Simulation summary

r2SCAN with HSE06 band edges run on PtGa2 on InP(110) (remark: this method failed a lab check: a barrier's change between two contacts on one III–V crystal; this method failed a lab check: a barrier's change between two nitrides or other such compounds on Si or Ge) finished: Schottky barrier height for electrons = 0.34 eV, Schottky barrier height for holes = 1.00 eV
r2SCAN with hybrid band edges run on amorphous Sc0.8B0.2O1.5 on GaN (remark: a learned potential made the glass) finished: valence-edge offset (barrier for holes from GaN into Sc0.8B0.2O1.5) = 1.182 eV
r2SCAN with HSE06 band edges run on Mo3Ga on an amorphous SiO2 substrate (remark: a learned potential made the glass; doubtful) finished: Schottky barrier height for holes = 5.095 eV
r²SCAN run on YB12/AlGaN2(0001) metal-semiconductor junction finished: interface energy E_int = 0.07 J m-2
r2SCAN with HSE06 band edges run on PdGa5/GaN(10-10) metal-semiconductor junction (remark: this method failed its lab check) finished: Schottky barrier height for electrons = 1.06 eV, Schottky barrier height for holes = 2.10 eV
r2SCAN+rVV10 run on P63/mmc MoTe2(0001) on I4/mmm Ca4P2O(001) finished: work of separation (WoS) = 0.48 J m-2, shortest nearest-neighbour distance across the interface = 3.36 Å, interface dipole potential step ΔV = 0.75 eV
r2SCAN+rVV10 with HSE06 band edges run on body-centered cubic Mo(100) on top of orthorhombic Mg2SiO4(010) (remark: this method failed a lab check: a barrier's change between two metals on one substrate) finished: Schottky barrier height for electrons = 2.04 eV, Schottky barrier height for holes = 4.74 eV
r²SCAN run on substitutional B on the Al or Ga site at the Al0.25Ga0.75N/GaN(0001) heterointerface, 0.71×10¹⁴ cm⁻² finished: segregation energy E_seg from the GaN interior = 0.02 eV, segregation energy E_seg from the Al0.25Ga0.75N interior = 0.05 eV, band offset shift (Al0.25Ga0.75N − GaN) = 0.02 eV
r²SCAN run on Ni/AlN(000-1) metal-semiconductor junction finished: interface energy E_int = 2.65 J m-2
r2SCAN+rVV10 run on tetragonal Ti2N(110)/trigonal Er2O2Se(01-11) stack (remark: this method failed a lab check: work of separation) finished: work of separation (WoS) = 1.83 J m-2
r2SCAN+rVV10 run on rhombohedral RbHoSe2(10-11)/tetragonal AgGaS2(110) stack finished: work of separation (WoS) = 0.44 J m-2, shortest nearest-neighbour distance across the interface = 2.43 Å, interface dipole potential step ΔV = -1.99 eV
r²SCAN run on Ta2C/AlN(0001) metal-semiconductor junction finished: interface energy E_int = 1.83 J m-2